r²SCAN predicts that Sb incorporated on the Mg sublattice in MgO in Fm-3m (charge -1) has a displacement of Sb from the lattice site of 0.40 Å.